DFT results

With r²SCAN+rVV10, we obtain for an Al atom (in C2H6AlO3; bonded to O and C, and to 3 O of the surface) of the adsorbed product of the step O-AlMe2* + O3 → O-AlMe(OOOMe)* (earlier: AlMe3 monomer binds at O-H and loses Me as CH4) on surface-hydroxylated (0001) α-Al₂O₃ (areal density of bridging OH = 15.3 nm⁻²) (adsorbed at a surface density of 0.73 × 10¹⁴ per cm²) (remark: the product may have lower forms) an Al-O bond distance of 1.85 Å, an Al-C bond distance of 1.96 Å, a shortest adsorbate–surface Al–O distance of 1.77 Å, an Al-O bond length to surface (max) of 2.23 Å and a height relative to the topmost heavy atom of the surface before adsorption of 1.3 Å.
Calculations on a Ga atom (with a share of the trapped electrons; neighbours O at 1.89, 1.90 and 1.91 Å; nearest metal Zn at 2.56 Å; 1.7 Å from the defect) at an O vacancy (charge 0; the missing O was bonded to 1 In, 1 Ga and 1 Zn; nearest metals Ga at 1.7 Å, Zn at 1.8 Å, In at 2.4 Å, Zn at 3.2 Å and In at 3.4 Å) in glassy InGaZnO₄ with HSE06 on r²SCAN geometries (remark: such values missed their lab check; a learned potential made the glass; the sign means little, as η is near 1) yield a ⁷¹Ga quadrupole coupling constant (C_Q) of 17.9 MHz and a quadrupole asymmetry parameter η of 0.91.
With DFT-r2SCAN, we obtain for an In atom (bonded to 6 O; 2.69 Å from the defect) at interstitial H (charge -1; as a hydroxyl; nearest metals In at 2.6 Å, In at 2.7 Å, In at 2.8 Å, In at 2.9 Å and In at 3.1 Å) in amorphous In-Ga-O with In:Ga = 3:1 (remark: not checked against measurements; a learned potential made the glass; it may ionize in a larger cell; metals trap two of the electrons, and in HSE06 such forms are almost never as stable as charge +1; without the cell's charged background, about 0.2 eV higher per unit of positive charge; with the core hole its sign may differ) an initial-state contribution to the In 1s binding energy shift from the average over In atoms in the defect-free film of -0.06 eV and an initial-state chemical shift of the In 1s XPS binding energy from the same atom's defect-free value of 0.08 eV.
Calculations on polar orthorhombic Hf₀.₅Zr₀.₅O₂ (space group 29) with cation-site Ga at 6.25% and compensating O vacancies on 1.56% of the O sublattice (single-domain (111) epitaxial film at +1% in-plane biaxial strain, single Hf₁₅Zr₁₅Ga₂O₆₃ SQS, 1 ∥ long axis, 3 ∥ polarization defined relative to the fluorite phase) with r²SCAN+rVV10 (remark: not checked against measurements) yield an e33 of -1.22 C m⁻², an e31 of -1.90 C m⁻², an e32 of -1.62 C m⁻², an e15 of -0.30 C m⁻² and an e24 of 0.84 C m⁻².
With ωB97M-V/SMD//B3LYP-D4, we obtain for hydrolytic Si–O bond scission of Si(OH)F₂-OH by H₃O⁺ in aqueous acid (3 added explicit waters, c(etchant) = 1 mol/L, along the associative path) (remark: this method missed its lab check; the change with temperature is unreliable; probably too high, as the hydronium must stay beside the bond) an effective activation Gibbs energy at 80 °C (maximum rise above the lowest preceding minimum, reactants included) of 69.3 kJ/mol, a decadic logarithm of the Eyring–Polanyi rate per bond in s⁻¹ at 80 °C with etchant at 1 mol dm⁻³ of 2.6, an effective activation Gibbs energy at 160 °C (maximum rise above the lowest preceding minimum, reactants included) of 85.2 kJ/mol and a decadic logarithm of the Eyring–Polanyi rate per bond in s⁻¹ at 160 °C with etchant at 1 mol dm⁻³ of 2.7.
Calculations on gadolinium- and gallium-doped Pca2_1 Hf₀.₅Zr₀.₅O₂ with the two dopants on 6.25% and 6.25% of the cation sites respectively and 3.12% of the O sites vacant for charge compensation (fully relaxed, single Hf₁₄Zr₁₄Gd₂Ga₂O₆₂ SQS) with DFT (LDA) (remark: not checked against measurements) yield an a-axis lattice parameter of 5.186 Å, a lattice parameter b of 5.025 Å and a c of 5.033 Å.
With r²SCAN+rVV10, we obtain for a Cl atom (bonded to W, and to Al of the surface; one of 4 alike) of intact adsorbed WCl5 on clean (110) surface of NiAl (adsorbed at a surface density of 1.08 × 10¹⁴ per cm²) a Cl-W bond distance of 2.46 Å, a chlorine–aluminum bond distance to the surface of 2.32 Å and a height relative to the topmost heavy atom of the surface before adsorption of 2.5 Å.
Calculations on the gas-phase dissociation HN3 → N2H + N (parent molecule: hydrazoic acid) with CCSD(T)//ωB97X-D3(BJ) (remark: not checked against measurements) yield a BDE at 0 K of 4.27 eV.
Calculations on the gas-phase abstraction RhF6 + H → RhF5 + HF with PBE0-D3(BJ) on a saddle from the learned potential OrbMol-v2 (remark: not checked against measurements; DFT didn't confirm this saddle) yield a transition-state electronic energy relative to the separated reactants (triplet path) of 68.6 kJ/mol.
Calculations on an Al atom occupying an Ta site in amorphous Ta₃₆Si₁₄N₅₀ (averaged over sites) with PBEsol on r²SCAN geometries (remark: not checked against measurements; a learned potential made the glass; some hops don't start from their lowest state; only 1 site gave a value; sites were chosen for an easy hop of the host's atom) yield a binding energy with an adjacent tantalum vacancy, positive when binding is favorable of -0.34 eV, a migration energy for exchange with a neighbouring Ta vacancy of 0.26 eV and a Q − Q_self for the vacancy hop, with Ta as the self-diffusing atom (barrier difference less binding) of -0.39 eV.
Calculations on the elementary step cyclo[C(CH₂CH₂)CHCHCHCHCH]* → cyclo[C(CHCH₂)CHCHCHCHCH]* + H* on the Ru(101̄5) surface with harmonic transition-state theory on optB88-vdW//rev-vdW-DF2 (remark: the same calculation in rev-vdW-DF2 missed its lab check on barriers) yield a log10 of the forward rate coefficient in s⁻¹ at 200 °C of 8.8, a log10 of the forward rate coefficient in s⁻¹ at 300 °C of 9.5, a log10 of the forward rate coefficient in s⁻¹ at 400 °C of 10.1 and a log10 of the reverse reaction rate per site in s⁻¹ at unit coverages and 300 °C of 2.5.
Calculations on NiCl* → Ni* + Cl* on Ni(111) with harmonic transition-state theory on RPBE//rev-vdW-DF2 yield a log10 of the forward rate coefficient in s⁻¹ at 200 °C of 8.5, a log10 of the forward rate coefficient in s⁻¹ at 300 °C of 9.2, a log10 of the forward rate coefficient in s⁻¹ at 400 °C of 9.6 and a log10 of the reverse reaction rate per site in s⁻¹ at unit coverages and 300 °C of 10.6.
Calculations on the reaction [C5H8O2]H* + RuO4 → [C5H8O2]ORuO2(OH)* at a full inhibitor layer of pivalic acid (bound by tBuCOOH + NH2* → C5H9O2* + NH3; 3.4 per nm²) on amorphous Si₃N₄ surface with 4.3 NH₂ nm⁻² and 4.3 NH nm⁻² (at a gas pressure of 10 Pa, in a 1.16 nm² simulation cell) with transition-state theory on optB88-vdW//r²SCAN+rVV10 (remark: not checked against measurements; an unconfirmed saddle; its edge-sharing tetrahedra may be unusually reactive; one patch of a glass that a learned potential made; the slab has a lower form; with estimated vibrations) yield a log10 of the reverse rate constant in s⁻¹ at 250 °C of -3.4 and a log10 of the reaction probability at 250 °C of -11.8.
With r²SCAN-D4/SMD//B3LYP-D4, we obtain for Si–N bond cleavage in Si(CH₂SiH₃)(OH)₂-NHSiH₃ (a cluster model of SiCN) by F⁻ in aqueous solution (3 added explicit waters, c(etchant) = 1 mol/L, along the associative path) (remark: this method missed its lab check; the change with temperature is unreliable; ωB97M-V's Si-N barriers are far below those from measured etch rates) a decadic logarithm of the Eyring–Polanyi rate per bond in s⁻¹ at 80 °C with etchant at 1 mol dm⁻³ of 1.4.
With DFT-r2SCAN, we obtain for the Si_Al-O_i pair in Al (space group #225) (108-atom host supercell) (remark: not checked against measurements; may not be converged with the k-mesh) a binding energy of the lowest-energy configuration found (positive = attractive) of 0.041 eV.
With ωB97M-V/SMD//B3LYP-D4, we obtain for the third intermediate in the aqueous cleavage of the Ge-O bond of Ge(OH)2F-OGe(OH)3 (a cluster model of GeO2) by HF (3 further explicit waters, etchant at 1 mol/L, associative path; at this point: adduct) a WBI(Ge–O_leaving) of 0.62, an IAO charge on the central Ge atom of 1.78 e and a leaving O atom charge (IAO) of -0.96 e.
Calculations on one Ar atom in methyl-terminated OSG (SiCOH) with Me/Si = 1.0 (Si₂₂C₂₂O₃₃H₆₆ cell) (energetically preferred site in one glass model, centered 2.22 Å from the nearest atom of the unperturbed network, closest approach Ar–H at 2.74 Å, guest at rest) with r²SCAN+rVV10 (remark: the glass is a bond-switching model) yield a highest harmonic vibrational wavenumber of the guest in the rigid glass of 80 cm^-1, a 2nd highest harmonic vibrational wavenumber of the guest in the rigid glass of 50 cm^-1 and an ω_harm of the guest (3rd highest mode, fixed host) of 40 cm^-1.
Calculations on anatase TiO2 with 4 Ga for Ti and 2 O vacancies in 8 formula units (lowest arrangement found, stress-free, space group P1, the ideal anatase cell's axes a ≤ b) with PBEsol on r²SCAN+rVV10 geometries (remark: this method missed its lab check; the anatase cell is probably only metastable; the anatase cell is partly reconstructed) yield a high-frequency dielectric constant along a of 4.72, a b-axis optical permittivity of 4.90 and an optical-frequency dielectric constant for E ∥ c of 5.20.
With harmonic transition-state theory on RPBE//rev-vdW-DF2, we obtain for CH₃CHCH₂(a) → CH₂CHCH₂(a) + H(a) on the Ir(211) facet a log10 of the forward rate coefficient in s⁻¹ at 200 °C of 11.1, a log10 of the forward rate coefficient in s⁻¹ at 300 °C of 11.4, a log10 of the forward rate coefficient in s⁻¹ at 400 °C of 11.6, a log10 of the reverse reaction rate per site in s⁻¹ at unit coverages and 300 °C of 4.6 and a log10 of the reactive sticking probability at 300 °C of 0.0.
With DFT-r2SCAN, we obtain for the bound O–vacancy pair, with the vacancy on the N site, in TaN (space group #189) (O in 5-fold Ta coordination) a smallest ħω of the three localized O modes in a rigid host lattice of 57 meV, a second-lowest of the three local vibrational mode energies of O (host atoms fixed) of 60 meV and an energy of the highest of the three local vibrational modes of O in a frozen host lattice of 70 meV.
With PBE0-D3(BJ)//ωB97X-D3(BJ), we obtain for the gas-phase dissociation In(CH2SiMe3)Cl2 → In(CH2SiMe3)Cl + Cl (remark: not checked against measurements) a BDE at 0 K of 3.85 eV.
With transition-state theory on rev-vdW-DF2//r²SCAN+rVV10, we obtain for the reaction O-Hf(OMe)3* + H2O → O-Hf(OH)(OMe)2* + MeOH (co-reactant's ligand exchange; following O-H* + Hf(OMe)4 → O-Hf(OMe)3* + MeOH; the grafted Hf is bonded to one O and one OH of the surface) on hydroxylated (101) surface of α-cristobalite SiO₂, 4.9 OH nm⁻², all single silanols (A = 1.63 nm² per surface cell) (remark: r2SCAN+rVV10 missed its lab check on barriers; the products lie above the transition state) a log10(k/s⁻¹) from the adsorbed state at 100 °C of 9.3, a log10(k/s⁻¹) from the adsorbed state at 200 °C of 10.0, a log10(k/s⁻¹) from the adsorbed state at 300 °C of 10.4 and a log10(k/s⁻¹) from the adsorbed state at 400 °C of 10.7.
Calculations on the gas-phase dissociation Ir(acac)(cod)⁻ → Ir(acac)⁻ + cod (acac: acetylacetonato, cod: 1,5-cyclooctadiene) with ωB97M-V//ωB97X-D3(BJ) (remark: not checked against measurements; a ground state's spin is unsure) yield a ΔE of dissociation at 0 K of 4.52 eV.
With DFT-r2SCAN, we obtain for an extra Al atom in porous organosilicate glass (SiCOH) with two methyl groups to three Si (net charge 0, mean of per-cell minimum-energy sites) (remark: not checked against measurements; the glass is a bond-switching model) an E_sol vs. bulk Al of 2.13 eV and a solution energy with a gas-phase Al atom as reference of -1.46 eV.